1. an antiparallel bilayer of MoS2 in AbA BaB stacking, sites lettered from the bottom, anions in capitals: r²SCAN+rVV10 interlayer distance between facing atomic planes 3.124 Å, rigid-layer shear mode frequency 21.2 cm⁻¹, interlayer breathing mode of rigid layers 37.6 cm⁻¹
2. a parallel bilayer of InSe in AbbA BccB stacking, at +1% biaxial strain, sites lettered from the bottom, anions in capitals: optB86b-vdW (remark: not checked against measurements; sensitive to the choice of valence shells) interlayer distance between facing atomic planes 2.985 Å
3. antiparallel bilayer of WS2 in AbA BaB stacking, stacking listed bottom to top, anions in uppercase: optB86b-vdW (remark: not checked against measurements; sensitive to the choice of valence shells) interlayer distance between facing atomic planes 3.076 Å